DFT results

Calculations on Sr2WO5 in Pnma with r2SCAN meta-GGA yield a degree of elongation of the equilibrium particle shape of 1.29, an equilibrium crystal shape (ECS) flatness of 1.11, a relative area of the most exposed facet family in the Wulff construction of 39 %, a weighted surface energy of the Wulff shape of 0.76 J m-2, a formation energy E_f of 5 nm NPs of -2.872 eV atom⁻¹ and a sphericity of the equilibrium crystal shape of 0.91.
With r2SCAN meta-GGA, we obtain for Sr₂CaTeO₆ in R3̄, #148 a heat of formation of -2.61 eV atom⁻¹.
Calculations on Ca2TeI2 in R-3m with DD-RSH-CAM with spin-orbit coupling yield a calculated VBM–CBM gap of 3.99 eV.
Calculations on HoPtSn in P-62m with r2SCAN meta-GGA yield a heat of formation of -1.19 eV atom⁻¹.